A Ge dopant on an Al site neighboring a C dopant on an O site in sapphire (Al₂O₃) (charge -1, atom: Al with 1 C at 1.86 Å and 5 O at 1.88 to 2.06 Å, 1.9 Å from the defect) was studied in r²SCAN ΔSCF (remark: such values missed their lab check, which had only other elements), where its binding-energy shift of the Al 2p photoemission peak from its position in the defect-free material equals -1.68 eV, its initial-state contribution to the Al 2p core-level shift relative to the perfect crystal equals -1.42 eV and its core-hole screening component of the aluminum 2p XPS chemical shift vs. the defect-free crystal equals -0.26 eV.